Task: estimate the r2SCAN result for diffusion of Ge along the Cu(111)–TaN(0001) coincidence boundary, with Ta-terminated WC-type TaN (matched at 4:3 surface cells, rotated by 30°, TaN strained by -0.6% and -0.6%) (remark: this method missed its lab check; an idealized interface; may depend on the cell's width).
Answer: change in diffusion activation energy from bulk to boundary (direction of lowest activation energy) -0.80 eV and Qgb,min − Q_bulk + E_seg -1.24 eV